| compound | space group | case | functional | distance from H to Si (the nearest Si) [Å] | stretching force constant between H and Si (the nearest Si) [eV/Å²] | distance from H to Si (the 2nd to 4th nearest Si) [Å] | stretching force constant between H and Si (the 2nd to 4th nearest Si) [eV/Å²] | distance from H to Ge (the 3 nearest Ge) [Å] | stretching force constant between H and Ge (the 3 nearest Ge) [eV/Å²] |
|---|---|---|---|---|---|---|---|---|---|
| zinc-blende Ge$_{0.5}$Si$_{0.5}$ | F-43m, cubic | H interstitial (H$_{\mathrm{i}}$), modeled as ordered, charge state q = -1 | r2SCAN | 1.62 | 5.2 | 2.54 | -0.6 | 2.68 | 1.1 |